Simulation summary

| compound | symmetry | method | length of lattice vector a [angstrom] | c-axis length [angstrom] |
|---|---|---|---|---|
| V2MoFe | P4/mmm | r2SCAN meta-GGA | 4.176 | 2.965 |